First-principles data

Crystal & System & Method & Remark & Result \\
\hline
m-HfO$_2$($\bar{1}$11) fluorinated to 18.3 F per nm² & ligand transfer F* + Ga(CH3)3 → CH3* + GaF(CH3)2, which hands CH3 to a top Hf atom (originally bonded to 5 F and 3 O), in-plane supercell area: 1.31 nm2 & r²SCAN+rVV10 & the starting site has a lower form; the surface is metastable, as it has a lower form & net Bader charge on the reacting Hf atom at the saddle point 2.75 e; net Bader charge on the reacting F atom at the saddle point -0.74 e; net Bader charge on the reacting Ga atom at the saddle point 1.46 e; net Bader charge on the reacting C atom at the saddle point -0.50 e \\
bare Ru(0001) surface & reaction HfCl4 → HfCl3* + Cl* at a full inhibitor layer of benzaldehyde (bound by benzaldehyde → C7H5O* + ½ H2; 2.5 per nm²), less one molecule per cell,, 1.57 nm² periodic slab model & r²SCAN+rVV10 & an unconfirmed saddle; the inhibitors move aside, over an unknown barrier & Bader partial charge on the reacting Hf atom in the transition-state structure 2.18 e; Bader partial charge on the reacting Cl atom in the transition-state structure -0.60 e \\